Simulation summary

Ti4Ir7Sn6 [Im-3m] | r2SCAN | NN Ir–Sn separation: 2.60 Å | NN Ti–Ir separation: 2.98 Å
InTa2Te4 [Imm2] | r²SCAN+rVV10 | NN Ta–Te separation: 2.78 Å | NN In–Te separation: 3.28 Å
orthorhombic AgPu2RbSe4 [No. 63] | r²SCAN+rVV10 | NN Ag–Se separation: 2.61 Å | NN Pu–Se separation: 2.92 Å | NN Rb–Se separation: 3.30 Å
rhombohedral AuHf2Zn16 [No. 160] | r2SCAN | shortest Zn–Zn distance: 2.45 Å | NN Au–Zn separation: 2.66 Å | NN Hf–Zn separation: 2.94 Å | NN Hf–Au separation: 3.00 Å
tetragonal AuFeLa2N [No. 123] | r2SCAN | NN Fe–N separation: 1.85 Å | NN La–N separation: 2.66 Å | NN La–Au separation: 3.24 Å
TlGaCr2O8 [P-3m1] | r2SCAN | NN Cr–O separation: 1.60 Å | NN Ga–O separation: 1.95 Å | NN Tl–O separation: 2.96 Å
tetragonal AgAuPdSc [No. 119] | r2SCAN | NN Pd–Au separation: 2.88 Å | NN Sc–Ag separation: 2.88 Å
rhombohedral hafnium indium carbide [No. 166] | r2SCAN | NN Hf–C separation: 2.27 Å | NN Hf–In separation: 3.13 Å
TiCuAu2 [Pmmm] | r2SCAN | NN Cu–Au separation: 2.68 Å | NN Ti–Au separation: 2.80 Å
tetragonal BaIn6Pd [No. 123] | r2SCAN | shortest In–In distance: 2.80 Å | NN Pd–In separation: 2.83 Å | NN Ba–In separation: 3.69 Å
Y5Ir2 [C2/c] | r2SCAN | NN Y–Ir separation: 2.74 Å
monoclinic Ac2K3NdSe6 [No. 12] | r²SCAN+rVV10 | NN Nd–Se separation: 2.99 Å | NN Ac–Se separation: 3.09 Å | NN K–Se separation: 3.30 Å
NiV2Se4 [P-3m1] | r²SCAN+rVV10 | NN V–Se separation: 2.49 Å | NN Ni–Se separation: 2.50 Å
HgFe2S2 [I4/mmm] | r²SCAN+rVV10 | NN Fe–S separation: 2.29 Å | NN Hg–S separation: 3.64 Å
(PCl4)(Cl3) [P-421m] | r²SCAN+rVV10 | NN P–Cl separation: 1.96 Å | shortest Cl–Cl distance: 2.30 Å
tetragonal Al2BaGaPt [No. 107] | r2SCAN | NN Pt–Al separation: 2.54 Å | NN Ga–Al separation: 2.72 Å | NN Ba–Ga separation: 3.34 Å
Sc3InSn2 [C2/c] | r2SCAN | NN Sc–In separation: 2.96 Å | NN Sc–Sn separation: 2.98 Å
triclinic C19H30I2N5Rh [No. 1] | r²SCAN+rVV10 | NN H–C separation: 1.08 Å | NN N–C separation: 1.15 Å | NN Rh–C separation: 1.97 Å | NN Rh–I separation: 2.80 Å
triclinic AuI4NaO12 [No. 1] | r2SCAN | NN I–O separation: 1.80 Å | NN Au–O separation: 1.98 Å | NN Na–O separation: 2.49 Å
TiFeSn [Pnma] | r2SCAN | NN Fe–Sn separation: 2.61 Å | NN Ti–Fe separation: 2.61 Å
monoclinic CLa8Ru2 [No. 12] | r2SCAN | NN La–C separation: 2.64 Å | NN La–Ru separation: 2.70 Å
orthorhombic F5SnV [No. 71] | r²SCAN+U | NN V–F separation: 1.90 Å | NN Sn–F separation: 2.31 Å
cubic Br6Fr2InY [No. 225] | r²SCAN+rVV10 | NN Y–Br separation: 2.77 Å | NN In–Br separation: 3.09 Å | NN Fr–Br separation: 4.15 Å
NaLi2AsS4 [Pmn21] | r2SCAN | NN As–S separation: 2.17 Å | NN Li–S separation: 2.42 Å | NN Na–S separation: 2.84 Å